Simulation summary

hydroxylated monoclinic HfO2(-111) surface (2.3 terminal OH/nm², 2.3 bridging OH/nm²), surface O atom (bonded to H and 2 Hf; 0.3 Å below the adsorbate-free surface's top heavy atom) beside the adsorbed product of the step O-Hf(OtBu)3* + H2O → O-Hf(OH)(OtBu)2* + tBuOH (earlier: Hf(OtBu)4 binds at O-H and loses OtBu as tBuOH), 0.76 nm⁻² coverage / HSE06 ΔSCF on r2SCAN+rVV10 geometries (remark: its lab check passed, but had no case like this; the product may have lower forms) / binding energy Eb of the oxygen 1s level with respect to the vacuum level of the surface without adsorbates (calibrated to one measured line): 536.29 eV / O 1s binding energy shift relative to the substrate peak: 1.10 eV